Simulation summary

With RPBE//rev-vdW-DF2, we obtain for N2 adsorbed on the Ru(0001) surface with 1.9 preadsorbed Cp ligands per nm² (in-plane cell area 1.59 nm²) (remark: the same calculation in rev-vdW-DF2 missed its lab check on clean surfaces; the clean surface's cell may differ in width) an E_ads − E_ads(clean surface), positive if weaker of 0.07 eV. With RPBE//rev-vdW-DF2, we obtain for the reaction H2O2* → 2 OH* on Rh(111) precovered with 2.5 Me-amd per nm² (1.57 nm² cell, Me-amd: N,N'-dimethylacetamidinate) (remark: the clean surface's value is doubtful; the clean surface's cell may differ in width) a ΔEa,app (covered − clean), with gas-phase reference states of 0.06 eV.